Computed values

When Na2TiO3 in P21/c (gap: G0W0) is calculated with G₀W₀@r2SCAN, the calculated Eg^dir (G0W0, no excitonic effects) is 6.41 eV. We ran G₀W₀@r2SCAN on monoclinic N2O5 in C2/c (gap: G0W0) and found that its calculated Eg^dir (G0W0, no excitonic effects) is 8.30 eV. We ran G₀W₀@r2SCAN on clinopyroxene MgGeO3 (gap: G0W0) and found that its calculated Eg^dir (G0W0, no excitonic effects) is 5.98 eV. When monoclinic WSnO4 in P2_1/c (gap: G0W0) is calculated with G₀W₀@r2SCAN, the calculated Eg^dir (G0W0, no excitonic effects) is 3.69 eV. When monoclinic VSbO4 in Cc (gap: G0W0) is calculated with G₀W₀@r2SCAN, the calculated Eg^dir (G0W0, no excitonic effects) is 3.11 eV.